[HSE06] Ge9C (Cm), (010) surface, 5.8 Å film (remark: doubtful: it includes the strain energy of another functional's geometry): specific surface energy = 1.03 J m-2
[vdW-DF2] Y4InSnC2 (#187), (11-20)-oriented surface, 5.4 Å thick (remark: doubtful: it includes the strain energy of another functional's geometry): specific surface energy = 1.16 J m-2
[r2SCAN] RuPtP (#216), (110)-oriented surface, 7.8 Å thick: specific surface energy = 1.80 J m-2
[PET-OMat-S (machine-learned potential)] Zr3PtPd2Zn3 (#189), (10-10)-oriented surface, 18.5 Å thick: specific surface energy = 1.62 J m-2
[optB88-vdW] IrPdSi2 (Pmc21), (010) surface, 12.1 Å film (remark: doubtful: it includes the strain energy of another functional's geometry): specific surface energy = 1.98 J m-2
[PBEsol] ZrNbGa (I4/mmm), (100) surface, 7.6 Å film: specific surface energy = 2.28 J m-2
[MS-PBEl] YbAuIn2 (Cmcm), (001) surface, 7.5 Å film (remark: doubtful: it includes the strain energy of another functional's geometry): specific surface energy = 0.96 J m-2
[HSE06] calcium hafnate (#148), (11-20)-oriented surface, 11.0 Å thick: specific surface energy = 1.30 J m-2
[PET-OMat-S (machine-learned potential)] Au2AgZn (P4/mmm), (110) surface, 4.2 Å film: specific surface energy = 0.77 J m-2
[r2SCAN] Pb4SnSeTe4 (#107), (110)-oriented surface, 9.5 Å thick: specific surface energy = 0.19 J m-2
[r2SCAN] AgIn4 (#139), (110)-oriented surface, 4.6 Å thick: specific surface energy = 0.51 J m-2
[r2SCAN] Cs2PbCl2Br2 (#139), (100)-oriented surface, 11.2 Å thick: specific surface energy = 0.12 J m-2